We ran SCAN+rVV10 on As substituting for Bi in rhombohedral Bi in R-3m (1 in 32) (remark: doubtful) and found that its DOS within ~0.4 eV of E<sub>F</sub> is 0.184 states/eV per atom.
When BiSSc<sub>2</sub> in R-3m is calculated with rev-vdW-DF2 (remark: doubtful: it includes the strain energy of another functional's geometry), the E<sub>form</sub> is -1.32 eV per atom.
When a W substitutional on Nb in HfMo<sub>2</sub>N<sub>4</sub>Nb in P3m1 (1 in 4) is calculated with DFT (r2SCAN), the DOS within ~0.4 eV of E<sub>F</sub> is 0.474 states/eV per atom.
When a Sn substitutional on Ge (site 2 of 2) in Co<sub>2</sub>Ge<sub>3</sub>O<sub>8</sub> in C2/m (1 in 6) is calculated with DFT (r2SCAN), the total magnetization of the cell is 12 μ_B and the maximum spin magnetic moment on a single atom is 2.595 μ_B.
We ran DFT-LDA on a Ca substitutional on Ti in beta-AuTi<sub>3</sub> (1 in 24) and found that its DOS within ~0.4 eV of E<sub>F</sub> is 1.232 states/eV per atom.
When In5Ga3Se8 in Pm is calculated with rVV10, the E<sub>form</sub> is -0.49 eV per atom.
We ran r2SCAN+D3(BJ) on the (001) face of InNa<sub>5</sub>S<sub>4</sub> in P2<sub>1</sub>/m (15.6 Å film) and found that its E<sub>vac</sub> − E<sub>VBM</sub> is 4.25 eV.
When the (11-20) face of CoPt<sub>3</sub> in R-3m (5.4 Å film) is calculated with SevenNet-0 (machine-learned potential), the surface formation energy is 1.96 J m⁻².
When a neutral missing Ti atom (site 1 of 3) in O<sub>5</sub>SrTi<sub>2</sub> in C2 (48-atom cell) is calculated with DFT (PBEsol), the total magnetization of the cell is 2 μ_B and the maximum spin magnetic moment on a single atom is 0.621 μ_B.
We ran DFT (PBEsol) on a neutral missing Mg atom (14-fold site) in Ag<sub>4</sub>Mg<sub>8</sub>Y in C2/m (26-atom cell, from the pure elements) and found that its energy of formation is 1.26 eV.
We ran DFT (PBEsol) on the (001) face of Ga<sub>6</sub>Ni<sub>5</sub> in Immm (5.9 Å film) and found that its surface formation energy is 1.37 J m⁻².
We ran r2SCAN+rVV10 on Al<sub>2</sub>NbNi in P4/mmm and found that its E<sub>form</sub> is -0.53 eV per atom.
We ran hybrid DFT (HSE06) on a Na substitutional on Nb in IrNb in P4/mmm (1 in 16) and found that its DOS within ~0.4 eV of E<sub>F</sub> is 0.665 states/eV per atom.
When an Al substitutional on Ge in zinc germanium arsenide (ZnGeAs<sub>2</sub>) in P-4m2 (1 in 8) is calculated with DFT (r2SCAN), the ΔE<sub>sub</sub> is -0.70 eV.
When potassium hexabromoiridate(IV) (K<sub>2</sub>IrBr<sub>6</sub>) in C2/m is calculated with TM, the magnetic moment per atom is 0.11 Bohr magnetons per atom.
We ran DD-r2SCANH on a Pb substitutional on Zr in zirconium trisulfide (ZrS<sub>3</sub>) in P2<sub>1</sub>/m (1 in 8) and found that its calculated ε(lowest unoccupied) − ε(highest occupied) is 1.084 eV, its total magnetization of the cell is 2 μ_B and its maximum spin magnetic moment on a single atom is 0.280 μ_B.